crystal, functional, remark, result
the gas-phase dissociation MoCl3(OMe)⁺ → MoCl3⁺ + OCH3, ωB97M-V//ωB97X-D3(BJ), not checked against measurements, energy of dissociation at 0 K 4.08 eV
surface decomposition of CH3* to CH2* + H* on the Si termination of tetragonal-phase MoSi2(112), optB88-vdW//rev-vdW-DF2, not checked against measurements, reaction energy for separately adsorbed reactants and products 0.46 eV